{"compound": "MgCd₂HgTe₄", "space_group": "No. 111", "system": "P = 2 GPa", "method": "HSE06", "ΔV/V [%]": -4.503}
{"compound": "HfSe2", "space_group": "R-3m", "system": "at 0.5 GPa", "method": "r²SCAN+D3(BJ)", "ΔV/V [%]": -1.645}
{"compound": "Ag2ZnSnS4", "space_group": "I-4", "system": "at 4 GPa", "method": "HSE06", "ΔV/V [%]": -5.850}
{"compound": "CdHg₃Te₄", "space_group": "No. 121", "system": "P = 3 GPa", "method": "r2SCAN", "ΔV/V [%]": -6.192}
{"compound": "CsK₃H₄", "space_group": "No. 139", "system": "P = 1.5 GPa", "method": "r2SCAN", "ΔV/V [%]": -9.265}
{"compound": "Li2MgZnH6", "space_group": "R3", "system": "at 6 GPa", "method": "r2SCAN", "ΔV/V [%]": -10.26}
{"compound": "C₅N₄", "space_group": "No. 161", "system": "P = 1 GPa", "method": "HSE06+D3", "ΔV/V [%]": -9.057}
{"compound": "zinc silicon nitride (ZnSiN₂)", "space_group": "No. 160", "system": "P = 5 GPa", "method": "r2SCAN", "ΔV/V [%]": -2.490}
{"compound": "SiGe₄C", "space_group": "No. 156", "system": "P = 4.5 GPa", "method": "r2SCAN", "ΔV/V [%]": -4.415}
{"compound": "MgTe", "space_group": "P42/mnm", "system": "at 1 GPa", "method": "r2SCAN", "ΔV/V [%]": -2.885}
{"compound": "lanthanum oxyselenide (La₂O₂Se)", "space_group": "No. 164", "system": "P = 0.5 GPa", "method": "r2SCAN", "ΔV/V [%]": -0.499}
{"compound": "Ag₂CuTaTe₄", "space_group": "No. 111", "system": "P = 3 GPa", "method": "r2SCAN", "ΔV/V [%]": -9.507}